First-principles data

Formula  Space group  Case  Theory  Remark  Static ε$_r$  lab value
CaHfIrAl  F$\bar{4}$3m  -  GGA-PBEsol  -  38.2  -
RbCdSbBr3Cl3  P1  -  r²SCAN  -  12.1  -
Y$_2$OH$_4$  R$\bar{3}$m  -  GGA-PBEsol  doubtful  20.5  -
La$_6$Cu$_2$SiGeSe$_{14}$  P3  -  GGA-PBEsol  -  16.4  -
Al4 Ga1 In1 P2 Sb4  Cm  -  GAM  doubtful  14.6  -
LiLa$_2$CuO$_2$Se$_2$  P$\bar{4}$m2  -  GGA-PBEsol  -  18.5  -
isokite (CaMgPO$_4$F)  -  -  r²SCAN  -  13.3  -
KCN (potassium cyanide)  Pmmn  -  GGA-PBEsol  -  4.8  KCN (cubic, Fm-3m): static permittivity = 6.2 (at 2 MHz)
Ba2MgCl6  P-62m  -  r2SCAN+D3(BJ)  -  22.1  -
15R-zinc(II) sulfide  -  -4.5% strain along the [1$\bar{1}$00] axis, no transverse cell relaxation  GGA-PBEsol  -  8.5  unstrained ZnS (phase not stated): static permittivity = 8.7
SnHfSi$_2$O$_8$  C2/m  -  GGA-PBEsol  -  17.0  -
FrInO2  I-42d  -2% uniaxial strain along [100]  r²SCAN  -  12.3  -
Cs$_4$Au$_2$SbAs  Amm2  -  GGA-PBEsol  doubtful  13.4  -
Y$_2$ScCu$_2$AgO$_6$  C2  -  GGA-PBEsol  -  12.2  -
KAuF$_6$ (potassium hexafluoroaurate(V))  R$\bar{3}$  using the RbAuF$_6$ cell parameters  r²SCAN  -  6.7  -
Mg$_2$Zn$_2$Se$_3$Te  Cm  -  GGA-PBEsol  doubtful  9.3  -